Calculated properties

Calculations on Ir(PF₃)₄ on Ir(111) with 5.0 preadsorbed P atoms per nm² (lateral cell area: 1.61 nm²) with rev-vdW-DF2 (remark: this method missed its lab check on clean surfaces) yield a formation energy (against Ir(s), HF(g), PH3(g) and H2(g)) of -8.18 eV.

With harmonic transition-state theory on r2SCAN+rVV10//rev-vdW-DF2, we obtain for the reaction AlH(CH3)2* → Al(CH3)2* + H* on Al-terminated γ-TiAl(110) precovered with 7.3 I per nm² (lateral cell area: 1.37 nm²) (remark: the same calculation in rev-vdW-DF2 missed its lab check on clean surfaces' barriers; the surface itself rearranges; the layer rearranges into a lower form than its reference; an adsorbed state may be short-lived; the layer has a lower arrangement that the search missed; counts from the reactant's rearranged layer; the search may have missed a lower arrangement of the layer; may include a further rebuilding of the surface; the barrier may be too low, as DFT didn't follow the whole path; the slab's lower magnetic state isn't used) a log10 of the forward rate constant in s⁻¹ (200 °C) of 9.1, a log10 of the forward rate constant in s⁻¹ (300 °C) of 9.7, a log10 of the forward rate constant in s⁻¹ (400 °C) of 10.1 and a log10 of the backward rate constant in s⁻¹ (300 °C, per site at unit coverages) of 0.3.